When GaN (wurtzite), Zn content 25% and Ge content 25% of cation sites (fully relaxed, single Ga24Zn12Ge12N48 SQS) is calculated with PBEsol (remark: not checked against measurements), the longitudinal bulk acoustic wave velocity along the c axis, open circuit is 7.72 km s⁻¹.
We ran PBEsol on AlN (wurtzite), Sr content 25% and Ge content 25% of cation sites (fully relaxed, single Al24Sr12Ge12N48 SQS) and found that its longitudinal bulk acoustic wave velocity along the c axis, open circuit is 7.38 km s⁻¹.